Simulation summary

At the PBEsol level, SrSn3Ti4O12 in Amm2 (at 8 GPa) (remark: doubtful) shows an electron band mass of 0.85 m0.

According to HSE06+D3, C6H6O4 in P21, no. 4 (4 GPa) has an electron band mass of 1.84 m0.

At the PBEsol level, ZnInPTe in R3m, no. 160 shows an electron band mass of 0.05 m0.

According to GLLB-SC, KRb3Li4Te4 in I4mm (-1.5% biaxial strain in the (001) plane) has an electron band mass of 0.29 m0.

At the SCAN level, TiGeO4 in P-4m2, no. 115 shows an electron band mass of 0.39 m0.

According to PBEsol, ordered AlAs0.8Sb0.2 in I-4, no. 82 (remark: doubtful) has an electron band mass of 0.31 m0.

At the r2SCAN level, Cs2GeCl2At2 in I4/mmm shows an electron band mass of 0.30 m0.

At the PBEsol level, ordered NaSe0.5S0.5 in P63mc, no. 186 (+1.6% biaxial (10-10) strain at constant perpendicular cell length) shows an electron band mass of 0.33 m0.

According to r2SCAN, ordered Mg0.125Zn0.875O in Cm, no. 8 ((100) plane strained biaxially by +0.8%) has an electron band mass of 0.22 m0.

At the TASK level, Pb3Sn2Se2Te3 in C2/m, no. 12 (remark: doubtful) shows an electron band mass of 0.16 m0.

According to AM05, beta-germanium nitride (+3.6% shear, axes [1-100] and [11-20]) has an electron band mass of 0.27 m0.

At the mBEEF level, MnC18N5H16O4 in P-1, no. 2 shows an electron band mass of 2.91 m0.

At the r2SCAN level, Zn2Sn2SiO8 in C2/m shows an electron band mass of 0.30 m0.

According to r2SCAN, LiZrPtGa in F-43m, no. 216 has an electron band mass of 1.85 m0.

According to r2SCAN, 3R-copper indium oxide has an electron band mass of 0.51 m0.

At the PBEsol level, KLi2LaBi2 in P-3m1, no. 164 shows an electron band mass of 0.61 m0.

At the AK13 level, Cu4Sc4Se7S in Imm2 (remark: doubtful) shows an electron band mass of 1.57 m0.

At the LDA level, lithium thioantimonite in R-3, no. 148 ((0001) plane strained biaxially by +2%) shows an electron band mass of 0.89 m0.

At the LAK level, KNaCdSnS4 in I-4 shows an electron band mass of 0.32 m0.

According to r2SCAN, LiLa2FeO6 in R-3, no. 148 ([0001] axis strained by +1.5%, remaining dimensions unchanged) (remark: not the ground state) has an electron band mass of 1.54 m0.

At the HISS+SOC level, PbTaNO2 in P4mm, no. 99 (lattice fixed to that of CaTaNO2) shows an electron band mass of 0.39 m0.

At the HSE03 level, Hf3S5Te in P31m, no. 157 shows an electron band mass of 0.57 m0.

According to PBEsol, zircon gadolinium vanadate ((100) plane strained biaxially by +0.75%) has an electron band mass of 1.04 m0.

According to r²SCAN+D3(BJ), C4H5N3Te in P-1, no. 2 (remark: doubtful) has an electron band mass of 1.79 m0.

At the r2SCAN level, InAlO3 in R3c, no. 161 (-1.5% biaxial (0001) strain at constant perpendicular cell length) shows an electron band mass of 0.33 m0.

According to r2SCAN, Ag3InAl2Se6 in I-4, no. 82 has an electron band mass of 0.14 m0.

At the r2SCAN level, Ga3Al3Sb2PAs3 in Cm (+1.5% uniaxial strain along [100]) shows an electron band mass of 0.24 m0.

At the rev-vdW-DF2 level, Hf4ZrS10 in C2/m (remark: doubtful) shows an electron band mass of 0.59 m0.

At the HSE06 level, Sr2Sc2O5 in P4/mmm, no. 123 (-3% uniaxial strain parallel to [100]) shows an electron band mass of 0.74 m0.

At the optB88-vdW level, Sn6H14O5 in C2, no. 5 (3 GPa) shows an electron band mass of 0.58 m0.

At the TASK level, AgAlGeS4 in P1, no. 1 shows an electron band mass of 1.55 m0.

According to LDA, ordered NaGaSe0.5Te1.5 in Fmm2, no. 42 ((010) plane strained biaxially by +2.4%) (remark: doubtful: the gap is so narrow that the bands may be inverted) has an electron band mass of 0.24 m0.